DFT results

## hydroxylated wurtzite ZnO(0001), with 5.6 bridging OH per nm², ordered monolayer of the aminosilane C12H29NSi (O-H* + R-SiMe2(NMe2) → O-SiMe2R* + HNMe2, R = octyl), areal density 2.22 nm⁻², 2-molecule supercell
r²SCAN+rVV10 on rev-vdW-DF2 geometries results
remark: not checked against measurements; the polar slab has an unscreened field
monolayer formation energy per molecule from the uncoated substrate and the vapor (negative values favorable): -1.43 eV

## cubic Mo (molybdenum) (Im-3m, #229), Si_Mo–Cl_Mo defect pair, supercell of 108 sites, pair distance 3.01 Å, ideal sites 3.15 Å apart, 4 shared host neighbours
DFT-r2SCAN results
remark: this method missed its lab check on indium's pairs in Cu and Ag; may not be converged with the k-mesh
binding energy (positive for attraction): -0.064 eV